compound, symmetry, method, remark, result
In2Ga5P7, R3m, HSE06, -, calculated Eg 1.84 eV
BSi₂P, No. 122, WC, -, E_f -0.18 eV atom⁻¹
La₄Se₃SCl₄, No. 6, GW (G0W0@HSE06), -, calculated Eg 2.70 eV
Zr2AuGa, Pmmm, HSE06, without LO-TO splitting, top zone-centre optical mode 240 cm⁻¹